Q: What does r²SCAN+rVV10 give for Ta₄Ru [I4/m, tetragonal]?
A: The atomic volume is 17 Å3/atom.

Q: What does r²SCAN+rVV10 give for Sr₂Cd₂Bi₃ [C2/m, monoclinic]?
A: The atomic volume is 33 Å3/atom.